crystal	space group	theory	result
C6H8Li2O10S2	P-1	r²SCAN+rVV10	mean Bader basin volume V_Bader of Li 3.1 Å^3; mean Bader basin volume V_Bader of H 2.8 Å^3; mean Bader basin volume V_Bader of C 10.0 Å^3; mean Bader basin volume V_Bader of O 16.9 Å^3; mean Bader basin volume V_Bader of S 5.0 Å^3
Ba3Pd2Zn3	Cmcm, #63	r2SCAN meta-GGA	mean Bader basin volume V_Bader of Ba 30.1 Å^3; mean Bader basin volume V_Bader of Pd 27.5 Å^3; mean Bader basin volume V_Bader of Zn 25.2 Å^3
NbFe4Cu	F-43m	r2SCAN meta-GGA	mean Bader basin volume V_Bader of Nb 14.2 Å^3; mean Bader basin volume V_Bader of Fe 12.2 Å^3; mean Bader basin volume V_Bader of Cu 13.2 Å^3
YTa6C3S6	C2/m, #12	r2SCAN meta-GGA	mean Bader basin volume V_Bader of Y 15.0 Å^3; mean Bader basin volume V_Bader of Ta 11.7 Å^3; mean Bader basin volume V_Bader of C 11.8 Å^3; mean Bader basin volume V_Bader of S 24.6 Å^3
Na2UHf2Te6	C2/m, #12	r²SCAN+rVV10	mean Bader basin volume V_Bader of Na 9.9 Å^3; mean Bader basin volume V_Bader of U 23.4 Å^3; mean Bader basin volume V_Bader of Hf 15.6 Å^3; mean Bader basin volume V_Bader of Te 44.2 Å^3
YCo6Zn6	Immm	r2SCAN meta-GGA	mean Bader basin volume V_Bader of Y 14.4 Å^3; mean Bader basin volume V_Bader of Co 13.1 Å^3; mean Bader basin volume V_Bader of Zn 13.8 Å^3
CaPd2GeSi	P4/nmm, #129	r2SCAN meta-GGA	mean Bader basin volume V_Bader of Ca 13.5 Å^3; mean Bader basin volume V_Bader of Pd 21.4 Å^3; mean Bader basin volume V_Bader of Ge 18.4 Å^3; mean Bader basin volume V_Bader of Si 15.8 Å^3
Ti6SiC4	Cmcm, #63	r2SCAN meta-GGA	mean Bader basin volume V_Bader of Ti 9.1 Å^3; mean Bader basin volume V_Bader of Si 22.4 Å^3; mean Bader basin volume V_Bader of C 13.1 Å^3
Hf6RhTe2	P-62m, #189	r2SCAN meta-GGA	mean Bader basin volume V_Bader of Hf 17.6 Å^3; mean Bader basin volume V_Bader of Rh 24.4 Å^3; mean Bader basin volume V_Bader of Te 28.9 Å^3
Na14Fe2O9	P-1, #2	r²SCAN+U	mean Bader basin volume V_Bader of Na 9.1 Å^3; mean Bader basin volume V_Bader of Fe 13.4 Å^3; mean Bader basin volume V_Bader of O 21.5 Å^3
KHSO5·H2O	C2/c, #15	r²SCAN+rVV10	mean Bader basin volume V_Bader of K 18.5 Å^3; mean Bader basin volume V_Bader of H 1.7 Å^3; mean Bader basin volume V_Bader of S 3.8 Å^3; mean Bader basin volume V_Bader of O 15.9 Å^3
Ag5Ga	C2/m, #12	r2SCAN meta-GGA	mean Bader basin volume V_Bader of Ag 17.3 Å^3; mean Bader basin volume V_Bader of Ga 15.5 Å^3
LuPd5As	P4/mmm, #123	r2SCAN meta-GGA	mean Bader basin volume V_Bader of Lu 12.8 Å^3; mean Bader basin volume V_Bader of Pd 17.7 Å^3; mean Bader basin volume V_Bader of As 14.6 Å^3
TaAl14	P4_2/mnm, #136	r2SCAN meta-GGA	mean Bader basin volume V_Bader of Ta 24.5 Å^3; mean Bader basin volume V_Bader of Al 15.7 Å^3
Y4AgS2	Cmcm, #63	r2SCAN meta-GGA	mean Bader basin volume V_Bader of Y 18.5 Å^3; mean Bader basin volume V_Bader of Ag 40.5 Å^3; mean Bader basin volume V_Bader of S 27.4 Å^3
Y11In9Ga4	Cmmm, #65	r2SCAN meta-GGA	mean Bader basin volume V_Bader of Y 18.2 Å^3; mean Bader basin volume V_Bader of In 32.8 Å^3; mean Bader basin volume V_Bader of Ga 26.5 Å^3
Sr7CaIr2O12	R32, #155	r2SCAN meta-GGA	mean Bader basin volume V_Bader of Sr 16.4 Å^3; mean Bader basin volume V_Bader of Ca 12.0 Å^3; mean Bader basin volume V_Bader of Ir 11.9 Å^3; mean Bader basin volume V_Bader of O 14.1 Å^3
HfZrRh2Bi2	Pm, #6	r2SCAN meta-GGA	mean Bader basin volume V_Bader of Hf 15.6 Å^3; mean Bader basin volume V_Bader of Zr 15.6 Å^3; mean Bader basin volume V_Bader of Rh 22.5 Å^3; mean Bader basin volume V_Bader of Bi 27.2 Å^3
cubic sodium antimonide	-	r²SCAN+rVV10	mean Bader basin volume V_Bader of Na 11.0 Å^3; mean Bader basin volume V_Bader of Sb 69.3 Å^3
SrIn4Sn	P6/mmm, #191	r2SCAN meta-GGA	mean Bader basin volume V_Bader of Sr 20.7 Å^3; mean Bader basin volume V_Bader of In 29.1 Å^3; mean Bader basin volume V_Bader of Sn 29.8 Å^3
CsAg2NbBr8	P-1, #2	r²SCAN+rVV10	mean Bader basin volume V_Bader of Cs 39.6 Å^3; mean Bader basin volume V_Bader of Ag 22.0 Å^3; mean Bader basin volume V_Bader of Nb 12.3 Å^3; mean Bader basin volume V_Bader of Br 35.9 Å^3
Pb12Ta9O20F29	I4/m	r2SCAN meta-GGA	mean Bader basin volume V_Bader of Pb 20.5 Å^3; mean Bader basin volume V_Bader of Ta 9.1 Å^3; mean Bader basin volume V_Bader of O 15.5 Å^3; mean Bader basin volume V_Bader of F 12.9 Å^3
Ca2PdPtZn	Imm2, #44	r2SCAN meta-GGA	mean Bader basin volume V_Bader of Ca 14.2 Å^3; mean Bader basin volume V_Bader of Pd 26.8 Å^3; mean Bader basin volume V_Bader of Pt 30.5 Å^3; mean Bader basin volume V_Bader of Zn 19.4 Å^3
LaRuZn4	Pmma	r2SCAN meta-GGA	mean Bader basin volume V_Bader of La 23.0 Å^3; mean Bader basin volume V_Bader of Ru 19.5 Å^3; mean Bader basin volume V_Bader of Zn 16.8 Å^3
MgCo2B2	Fddd, #70	r2SCAN meta-GGA	mean Bader basin volume V_Bader of Mg 5.8 Å^3; mean Bader basin volume V_Bader of Co 13.3 Å^3; mean Bader basin volume V_Bader of B 10.7 Å^3
La2Ti2SiO9	C2/m, #12	r2SCAN meta-GGA	mean Bader basin volume V_Bader of La 18.2 Å^3; mean Bader basin volume V_Bader of Ti 6.8 Å^3; mean Bader basin volume V_Bader of Si 2.8 Å^3; mean Bader basin volume V_Bader of O 13.5 Å^3
CoPdF6	R-3, #148	r²SCAN+U	mean Bader basin volume V_Bader of Co 8.6 Å^3; mean Bader basin volume V_Bader of Pd 10.5 Å^3; mean Bader basin volume V_Bader of F 12.9 Å^3
SrPdIn	C2/m, #12	r2SCAN meta-GGA	mean Bader basin volume V_Bader of Sr 20.8 Å^3; mean Bader basin volume V_Bader of Pd 26.9 Å^3; mean Bader basin volume V_Bader of In 32.2 Å^3
BaSm2Te4	Pnma	r²SCAN+rVV10	mean Bader basin volume V_Bader of Ba 28.8 Å^3; mean Bader basin volume V_Bader of Sm 20.1 Å^3; mean Bader basin volume V_Bader of Te 46.7 Å^3
K2Ca2AsP	P4mm, #99	r²SCAN+rVV10	mean Bader basin volume V_Bader of K 25.8 Å^3; mean Bader basin volume V_Bader of Ca 15.6 Å^3; mean Bader basin volume V_Bader of As 55.1 Å^3; mean Bader basin volume V_Bader of P 52.8 Å^3
Hf6MnRu5	Immm	r2SCAN meta-GGA	mean Bader basin volume V_Bader of Hf 13.0 Å^3; mean Bader basin volume V_Bader of Mn 16.1 Å^3; mean Bader basin volume V_Bader of Ru 21.1 Å^3
ZrCu6Si2	P4/mmm, #123	r2SCAN meta-GGA	mean Bader basin volume V_Bader of Zr 14.1 Å^3; mean Bader basin volume V_Bader of Cu 12.1 Å^3; mean Bader basin volume V_Bader of Si 15.3 Å^3